DFT results

## Ti2AlN [P63/mmc]
LDA results
average volume per atom: 13 Å^3/atom

## Pt2ZrS4Te2 [P3m1]
r2SCAN+rVV10 results
average volume per atom: 22 Å^3/atom

## Ca4H6BrCl [C2/m], under biaxial strain of -0.75% in the (010) plane
SevenNet-0 (machine-learned potential) results
average volume per atom: 15 Å^3/atom

## B4P2AsSb [P-4m2], -3% [001] uniaxial strain
TM results
average volume per atom: 13 Å^3/atom